Computed values

LiZn<sub>3</sub> (space group P6<sub>3</sub>/mmc, no. 194)
functional: r²SCAN
electronic density of states near the Fermi level (within about 0.2 eV): 0.231 states/eV per atom

OsAgO<sub>4</sub> (space group I-4, no. 82)
functional: PBEsol
electronic density of states near the Fermi level (within about 0.2 eV): 0.787 states/eV per atom
spin polarization near the Fermi level: 41.09 %
elastic tensor component C<sub>11</sub>: 23.91 GPa
elastic tensor component C<sub>12</sub>: -3.68 GPa
elastic tensor component C<sub>13</sub>: 2.21 GPa
elastic tensor component C<sub>33</sub>: 1.03 GPa

Lu<sub>2</sub>In<sub>2</sub>S (space group R-3m, no. 166)
functional: HSE06
electronic density of states near the Fermi level (within about 0.2 eV): 0.443 states/eV per atom

AuAsTe4 (space group C2/m), -1.5% uniaxial strain along [100]
functional: r²SCAN
electronic density of states near the Fermi level (within about 0.2 eV): 0.464 states/eV per atom
strain-induced change in total energy: 0.730 meV per atom
uniaxial stress (tension positive): -0.619 GPa

NiPdAg<sub>4</sub> (space group Pmmm, no. 47), with the lattice vectors of PtPdAg<sub>4</sub>
functional: r²SCAN
electronic density of states near the Fermi level (within about 0.2 eV): 0.486 states/eV per atom

La2Ni2AsP (space group P-6m2)
functional: LAK
electronic density of states near the Fermi level (within about 0.2 eV): 0.375 states/eV per atom

InScCu<sub>4</sub> (space group F-43m, no. 216)
functional: PBEsol+SOC
electronic density of states near the Fermi level (within about 0.2 eV): 0.114 states/eV per atom

Mg4IrAuIn2 (space group P-6m2)
functional: SG4
electronic density of states near the Fermi level (within about 0.2 eV): 0.360 states/eV per atom

Au<sub>2</sub>Cu (space group I4/mmm, no. 139)
functional: r²SCAN
electronic density of states near the Fermi level (within about 0.2 eV): 0.285 states/eV per atom
mean carrier speed at the Fermi energy: 11.05 10⁵ m/s
orientationally averaged unscreened plasma frequency: 8.716 eV
free-carrier plasma energy in the ab plane: 8.860 eV
ħω_p,c: 8.420 eV
direction-averaged resistivity scaling figure of merit (ρ<sub>0λ</sub>): 8.309 10⁻¹⁶ Ω m²

MgBeSbH (space group P3m1, no. 156)
functional: r²SCAN
electronic density of states near the Fermi level (within about 0.2 eV): 0.110 states/eV per atom

Ag2Zn4AlSi (space group P-6m2)
functional: LDA (VWN)
electronic density of states near the Fermi level (within about 0.2 eV): 0.307 states/eV per atom

Y2PtGe (space group Amm2)
functional: r²SCAN
electronic density of states near the Fermi level (within about 0.2 eV): 0.444 states/eV per atom
mean carrier speed at the Fermi energy: 4.186 10⁵ m/s